hybrid DFT (HSE06) run on an O vacancy with 2 Al in place of 2 Hf beside it near the interface of amorphous HfO2 on amorphous SiO2, 1.2 Å into the amorphous HfO2 from interface 1 (remark: one site in one model) finished: net spin polarization N↑ − N↓ in charge state +1 = 1 Bohr magnetons, maximum on-site spin moment from Hirshfeld partitioning, on O, charge state +1 = 0.53 Bohr magnetons
hybrid DFT (HSE06) run on Ga_As substitutional defect near the Al2O3/In0.5Ga0.5As(001) interface (cation-terminated In0.5Ga0.5As face), site bound to 2 Ga and 2 In in In0.5Ga0.5As, 4.7 Å from interface 2, where its lower cation-terminated (001) face meets Al2O3 (remark: one site in one model) finished: net spin polarization N↑ − N↓ in charge state +1 = 1 Bohr magnetons, shortest bond distance from the Ga atom, to a neighboring Ga, charge state +1 = 2.577 angstrom, IAO-based partial atomic charge on Ga at total charge +1 = -0.21 e, maximum on-site spin moment from Hirshfeld partitioning, on Ga, charge state +1 = 0.23 Bohr magnetons
hybrid DFT (HSE06) run on P-site vacancy with H added, near the interface of pseudomorphic In0.5Ga0.5As on InP(001), distance from interface 1 into the InP: 2.3 Å (remark: one site in one model) finished: net spin polarization N↑ − N↓ in charge state -1 = 1 Bohr magnetons, H–In bond length, the shortest bond of the H atom, in charge state -1 = 1.831 angstrom, IAO-based partial atomic charge on H at total charge -1 = -0.15 e, maximum on-site spin moment from Hirshfeld partitioning, on In, charge state -1 = 0.28 Bohr magnetons
hybrid DFT (HSE06) run on O-deficient site (V_O) with added Se close to the a-Al2O3/a-InGaZnO4 interface, in the amorphous InGaZnO4, 0.2 Å away from interface 1 (remark: one site in one model; the passivant doesn't stay bonded at the defect; its depth differs with its charge) finished: net spin polarization N↑ − N↓ in charge state +5 = 1 Bohr magnetons, Se–O bond length, the shortest bond of the Se atom, in charge state +5 = 1.693 angstrom, IAO-based partial atomic charge on Se at total charge +5 = 1.32 e, maximum on-site spin moment from Hirshfeld partitioning, on Se, charge state +5 = 0.57 Bohr magnetons
hybrid DFT (HSE06) run on N replacing O, plus added H, near the interface of an amorphous Al2O3 layer on amorphous In3GaZn2O8, in the amorphous In3GaZn2O8, 0.1 Å away from interface 1 (remark: one site in one model; the passivant doesn't stay bonded at the defect; its depth differs with its charge) finished: net spin polarization N↑ − N↓ in charge state +5 = 1 Bohr magnetons, maximum on-site spin moment from Hirshfeld partitioning, on N, charge state +5 = 0.52 Bohr magnetons
hybrid DFT (HSE06) run on N on O's site near the interface of amorphous HfO2 on amorphous In3GaZn2O8, 6.4 Å into the amorphous In3GaZn2O8 from interface 1, at a site bonded to 1 Ga + 2 In + 1 Zn (remark: one site in one model) finished: net spin polarization N↑ − N↓ in charge state +3 = 2 Bohr magnetons, N–O bond length, the shortest bond of the N atom, in charge state +3 = 1.231 angstrom, IAO-based partial atomic charge on N at total charge +3 = -0.15 e, maximum on-site spin moment from Hirshfeld partitioning, on N, charge state +3 = 0.94 Bohr magnetons
hybrid DFT (HSE06) run on interstitial H near the interface of amorphous La2O3 on amorphous SiO2, 2.4 Å into the amorphous SiO2 from interface 1, bonded to 1 O at charge +1, bonded to 1 Si at charge -1 (remark: one site in one model) finished: net spin polarization N↑ − N↓ in charge state +1 = 0.00 Bohr magnetons, H–O bond length, the shortest bond of the H atom, in charge state +1 = 0.970 angstrom, IAO-based partial atomic charge on H at total charge +1 = 0.46 e
hybrid DFT (HSE06) run on silicon vacancy near the interface of SiO2 with the two polar faces of 4H-SiC in model 4, in 4H-SiC at a depth of 1.3 Å from its C-face (000-1) interface with SiO2 (no. 2), 4 C in the site's first shell (remark: one site in one model; the defect moves or rebonds away from this site) finished: net spin polarization N↑ − N↓ in charge state -2 = 0.00 Bohr magnetons, shortest C···C separation across the vacancy, charge state -2 = 1.60 angstrom
hybrid DFT (HSE06) run on interstitial N near the interface of amorphous Al2O3 on amorphous InGaZn4O7, 1.7 Å into the amorphous InGaZn4O7 from interface 1, bonded to 1 Al + 2 O at charge +3, bonded to 1 O + 3 Zn at charge -1 (remark: one site in one model; its depth differs with its charge) finished: net spin polarization N↑ − N↓ in charge state +3 = 0.00 Bohr magnetons, N–O bond length, the shortest bond of the N atom, in charge state +3 = 1.211 angstrom, IAO-based partial atomic charge on N at total charge +3 = 0.38 e
hybrid DFT (HSE06) run on N replacing O, plus added H, near the interface of an amorphous Al2O3 layer on amorphous InGa3Zn2O8, in the amorphous InGa3Zn2O8, 6.3 Å away from interface 1 (remark: one site in one model; the passivant doesn't stay bonded at the defect) finished: net spin polarization N↑ − N↓ in charge state +6 = 0.00 Bohr magnetons
hybrid DFT (HSE06) run on C on O's site with added H near the interface of amorphous Al2O3 on β-Ga2O3(-201), 0.8 Å deep, β-Ga2O3 side of interface 1 (remark: one site in one model; the passivant doesn't stay bonded at the defect) finished: net spin polarization N↑ − N↓ in charge state +2 = 1 Bohr magnetons, maximum on-site spin moment from Hirshfeld partitioning, on C, charge state +2 = 0.48 Bohr magnetons
hybrid DFT (HSE06) run on interstitial H atom near the interface of a HfSiO4 layer on Si(001), 0.2 Å into amorphous HfSiO4 from interface 2 (lower Si(001)/HfSiO4 interface), bonded to 1 O at charge +1 and to 1 Si at charge -1 (remark: one site in one model) finished: net spin polarization N↑ − N↓ in charge state 0 = 1 Bohr magnetons, H–Si bond length, the shortest bond of the H atom, in charge state 0 = 1.479 angstrom, IAO-based partial atomic charge on H at total charge 0 = -0.13 e, maximum on-site spin moment from Hirshfeld partitioning, on Si, charge state 0 = 0.47 Bohr magnetons
hybrid DFT (HSE06) run on N_O substitutional defect near the Al2SiO5/GaN(0001) interface, a-Al2SiO5/GaN(0001) (Ga face) interface 1, site in the a-Al2SiO5 0.8 Å from the interface, 2 Al + 1 Ga neighbours (remark: one site in one model) finished: net spin polarization N↑ − N↓ in charge state +1 = 0.00 Bohr magnetons, N–O bond length, the shortest bond of the N atom, in charge state +1 = 1.575 angstrom, IAO-based partial atomic charge on N at total charge +1 = -0.63 e
hybrid DFT (HSE06) run on Si vacancy near the SiO2/Si0.5Ge0.5(001) interface (Si0.5Ge0.5 strained to Si), distance into Si0.5Ge0.5 from interface 1: 2.2 Å, first coordination shell of 2 Ge and 2 Si (remark: one site in one model) finished: net spin polarization N↑ − N↓ in charge state 0 = 0.00 Bohr magnetons, shortest distance between neighbouring atoms across the vacancy, Si-Ge, charge state 0 = 2.58 angstrom
hybrid DFT (HSE06) run on H_i at the SiO2/Al0.25Ga0.75N interface for both polarities of Al0.25Ga0.75N, 2.4 Å from interface 2 into the amorphous SiO2 layer, N-polar Al0.25Ga0.75N(000-1) in contact with a-SiO2, +1 charge state bonded to 1 O, -1 charge state bonded to 1 Ga (remark: one site in one model) finished: net spin polarization N↑ − N↓ in charge state +1 = 0.00 Bohr magnetons, H–O bond length, the shortest bond of the H atom, in charge state +1 = 1.028 angstrom, IAO-based partial atomic charge on H at total charge +1 = 0.40 e
hybrid DFT (HSE06) run on missing O atom near the interface of a GeO2 film on Ge(110), 3.3 Å from interface 1 in a-GeO2, coordinated by 2 Ge (remark: one site in one model) finished: net spin polarization N↑ − N↓ in charge state 0 = 0.00 Bohr magnetons, shortest Ge···Ge separation across the vacancy, charge state 0 = 2.39 angstrom
hybrid DFT (HSE06) run on an O vacancy with added N near the interface of SiO2 on Si(001) (model 3), 0.3 Å into the Si from interface 1 (remark: one site in one model; its depth differs with its charge) finished: net spin polarization N↑ − N↓ in charge state +1 = 0.00 Bohr magnetons, N–Si bond length, the shortest bond of the N atom, in charge state +1 = 1.708 angstrom, IAO-based partial atomic charge on N at total charge +1 = -1.09 e
hybrid DFT (HSE06) run on near-interface H interstitial in the o-Hf0.5Zr0.5O2(100)/a-SiO2 stack, 6.4 Å from interface 1 in a-SiO2, bonded to 1 O for q = +1 and to 1 Si for q = -1 (remark: one site in one model; its depth differs with its charge) finished: net spin polarization N↑ − N↓ in charge state -1 = 0.00 Bohr magnetons, H–Si bond length, the shortest bond of the H atom, in charge state -1 = 1.491 angstrom, IAO-based partial atomic charge on H at total charge -1 = -0.23 e
hybrid DFT (HSE06) run on regular Si-Si bond with 2 added F in the interfacial region of Si4O5N2 on Si(001), in the amorphous Si4O5N2, 0.1 Å away from interface 2 (remark: one site in one model) finished: net spin polarization N↑ − N↓ in charge state +2 = 0.00 Bohr magnetons
hybrid DFT (HSE06) run on near-interfacial O_i defect in an a-HfO2/a-In2O3 stack, 0.0 Å deep in amorphous HfO2 measured from interface 1, +2 state with 1 Hf and 2 O neighbours, -2 state with 2 Hf and 1 In neighbours (remark: one site in one model) finished: net spin polarization N↑ − N↓ in charge state +1 = 1 Bohr magnetons, shortest bond distance from the O atom, to a neighboring O, charge state +1 = 1.299 angstrom, IAO-based partial atomic charge on O at total charge +1 = -0.17 e, maximum on-site spin moment from Hirshfeld partitioning, on O, charge state +1 = 0.49 Bohr magnetons
hybrid DFT (HSE06) run on P on Si's site with added H near the interface of pseudomorphic Si0.5Ge0.5 on Si(001), 3.4 Å deep in Si, measured from interface 1 (remark: one site in one model) finished: net spin polarization N↑ − N↓ in charge state +1 = 1 Bohr magnetons, maximum on-site spin moment from Hirshfeld partitioning, on P, charge state +1 = 0.30 Bohr magnetons
hybrid DFT (HSE06) run on near-interfacial O_i defect in an a-HfO2/a-Al2O3 stack, 4.4 Å from interface 2 in a-HfO2, coordinated by 1 Hf and 2 O in the +2 charge state and by 3 Hf in the -2 charge state (remark: one site in one model) finished: net spin polarization N↑ − N↓ in charge state -1 = 1 Bohr magnetons, O–Hf bond length, the shortest bond of the O atom, in charge state -1 = 2.261 angstrom, IAO-based partial atomic charge on O at total charge -1 = -0.55 e, maximum on-site spin moment from Hirshfeld partitioning, on O, charge state -1 = 0.67 Bohr magnetons
hybrid DFT (HSE06) run on nitrogen vacancy near the SiO2/GaN(1-100) interface, distance from interface 1 into GaN = 6.2 Å, 4 bonds to Ga (remark: one site in one model) finished: net spin polarization N↑ − N↓ in charge state -1 = 0.00 Bohr magnetons, shortest Ga···Ga separation across the vacancy, charge state -1 = 2.68 angstrom
hybrid DFT (HSE06) run on F-for-Se substitution in suspended single-layer GeSe with puckered (phosphorene-like) structure (remark: such sites, shapes and spins missed their lab check) finished: total magnetic moment (spin only) in charge state -1 = 0.0 Bohr magnetons, separation between the F atom and its closest neighbour, Ge, for q = -1 = 1.82 angstrom, Bader charge of the F atom in charge state -1 = -0.79 e, total magnetic moment (spin only) in charge state -2 = 1 Bohr magnetons, separation between the F atom and its closest neighbour, Ge, for q = -2 = 1.81 angstrom, Bader charge of the F atom in charge state -2 = -0.79 e
hybrid DFT (HSE06) run on V_O + 2H defect close to the interface of HfO2/SiO2 on Si0.75Ge0.25(001) strained to match Si, on the amorphous SiO2 side, 1.3 Å from interface 1 between SiO2 and the top (001) face of Si0.75Ge0.25 (remark: one site in one model) finished: net spin polarization N↑ − N↓ in charge state +2 = 0.00 Bohr magnetons
hybrid DFT (HSE06) run on an adatom of Cl on free-standing monolayer SnO (remark: such sites, shapes and spins missed their lab check) finished: total magnetic moment (spin only) in charge state -2 = 1 Bohr magnetons, separation between the Cl atom and its closest neighbour, Sn, for q = -2 = 2.59 angstrom, Cl height above the top atomic layer in charge state -2 = 1.92 angstrom, Bader charge of the Cl atom in charge state -2 = -0.76 e
hybrid DFT (HSE06) run on an O vacancy near the interface of amorphous Y2O3 on amorphous SiO2, 1.3 Å into the amorphous SiO2 from interface 1, at a site bonded to 2 Si + 1 Y (remark: one site in one model) finished: net spin polarization N↑ − N↓ in charge state +1 = 1 Bohr magnetons, shortest distance between neighbouring atoms across the vacancy, Si-Y, charge state +1 = 3.11 angstrom, maximum on-site spin moment from Hirshfeld partitioning, on Si, charge state +1 = 0.56 Bohr magnetons
hybrid DFT (HSE06) run on interstitial carbon close to the interface of Al2O3 with the (0001) face of 4H-SiC, a-Al2O3/4H-SiC(000-1) C-face, interface 2, 4.4 Å into the a-Al2O3, q = +2: 1 Al + 2 O neighbours, q = -2: 3 Al + 1 O neighbours (remark: one site in one model) finished: net spin polarization N↑ − N↓ in charge state +1 = 1 Bohr magnetons, C–O bond length, the shortest bond of the C atom, in charge state +1 = 1.355 angstrom, IAO-based partial atomic charge on C at total charge +1 = -0.04 e, maximum on-site spin moment from Hirshfeld partitioning, on C, charge state +1 = 0.57 Bohr magnetons
hybrid DFT (HSE06) run on oxygen vacancy near the HfO2/GaN(0001) interface, 3.3 Å deep in a-HfO2 on Ga-face GaN (0001), interface 1, 4 Hf neighbours (remark: one site in one model; the defect moves or rebonds away from this site) finished: net spin polarization N↑ − N↓ in charge state +2 = 0.00 Bohr magnetons, shortest Hf···Hf separation across the vacancy, charge state +2 = 3.32 angstrom
RPBE-D3(0) on r²SCAN+rVV10 geometries run on one Br atom on free-standing single-layer 1H-MoS2 with an opposite-face S divacancy of minimal separation, in the landing configuration finished: total spin magnetic moment = 1 Bohr magnetons
hybrid DFT (HSE06) run on interstitial oxygen near the interface between amorphous SiO2 and amorphous InGaZnO4 in model 2, 6.3 Å into the amorphous InGaZnO4 from interface 2, bonded to 1 Ga + 1 In + 1 Zn at charge +2, bonded to 1 Ga + 1 In + 1 Zn at charge -2 (remark: one site in one model) finished: net spin polarization N↑ − N↓ in charge state +1 = 1 Bohr magnetons, shortest bond distance from the O atom, to a neighboring O, charge state +1 = 1.316 angstrom, IAO-based partial atomic charge on O at total charge +1 = -0.36 e, maximum on-site spin moment from Hirshfeld partitioning, on O, charge state +1 = 0.57 Bohr magnetons
hybrid DFT (HSE06) run on O vacancy in the vicinity of the a-SiO2/a-ZrO2 interface, 4.1 Å from interface 2 in a-SiO2, coordinated by 2 Si (remark: one site in one model) finished: net spin polarization N↑ − N↓ in charge state 0 = 0.00 Bohr magnetons, shortest Si···Si separation across the vacancy, charge state 0 = 2.43 angstrom